First-principles data

Within r²SCAN+D3(BJ), Sb2Te3 (Pnma, #62) (remark: doubtful: it includes the strain energy of another functional's geometry) is found to have an energy of formation of -0.09 eV/atom. Experiment gives Sb2Te3 (rhombohedral, R-3m) a formation enthalpy of -56.5 kJ/mol (298 K).

A La atom occupying a Sr lattice site in tausonite (SrTiO3) (25% La) was studied in DFT (PBE) (remark: doubtful), where its net spin moment of the cell equals 0.488 μB and its largest spin moment on one atom equals 0.109 μB.

Within PET-MAD-S 1.6 (machine-learned potential), CuInSSe (R3m, #160) is found to have a volume of 22.7 Å³/atom.

A two-dimensional crystal of LiBiCl4 (C2/m, #12) (1 layer) was studied in DFT (LDA), where its ionization energy equals 7.55 eV.